DFT results

β-Si₃N₄(0001) with 6.0 Si–H bonds and 6.0 NH groups per nm², one impact of a neutral 25 eV Ar atom, incident along the normal, aimed at a point 0.1 Å from the highest Si atom, on a line that passes 0.90 Å from H 1.0 Å above the top and 0.10 Å from Si 0.1 Å below the top, slab at 0 K, depths below the host's highest atom, negative above it by r²SCAN molecular dynamics (remark: one trajectory, not a mean) -> substrate kinetic energy Ek at 1.2 fs 0.00 eV, substrate kinetic energy Ek at 7.1 fs 0.01 eV, substrate kinetic energy Ek at 13 fs 0.18 eV, substrate kinetic energy Ek at 18.9 fs 0.88 eV, substrate kinetic energy Ek at 26.3 fs 2.50 eV, substrate kinetic energy Ek at 28.4 fs 5.21 eV